{"compound": "bare Cu(111)", "system": "C atom (bonded to 3 H and C; one of 2 alike) of intact adsorbed AlMe2(OiPr), coverage 0.67 per nm²", "method": "RPBE ΔSCF on r2SCAN+rVV10 geometries", "remark": "not checked against measurements", "core-level C 1s binding-energy shift (relative to C bonded to 3 H and C in gaseous AlMe2(OiPr), after adding the adsorbate-free surface's work function) [eV]": -1.27}
{"compound": "diamond cubic silicon", "space_group": "No. 227", "system": "Bi_Si-Bi_Si complex, total magnetic moment 1 μB for q = +1 and 0 μB for q = 0", "method": "DD-r2SCAN", "remark": "one charge is never the lowest (negative U); it has rearranged away from the named sites; the pair isn't bound at some charges; such values missed their lab check", "relaxation energy (charge +1, from the geometry of charge 0) [eV]": 0.35}
{"compound": "one F atom on free-standing graphene with a divacancy whose 4 rim atoms are replaced by O", "method": "HSE06-D3(BJ) on r2SCAN+rVV10 geometries", "remark": "r2SCAN+rVV10 missed the one such barrier measured; partly strain, at r2SCAN+rVV10's lattice constant", "energy relative to the free atom (at the transition state for passing through) [eV]": 1.88, "energy relative to ½ F2 (at the transition state for passing through) [eV]": 2.63, "energy relative to an adatom on the pristine sheet (at the transition state for passing through) [eV]": 3.12}
{"compound": "interstitial hydrogen in amorphous indium tin zinc oxide (In:Sn:Zn = 3:1:2)", "system": "avg. over sites", "method": "DD-PBE0", "remark": "a learned potential made the glass; not checked against measurements", "lowest single-hop barrier (charge +1, the proton moves to another O) [eV]": 0.62}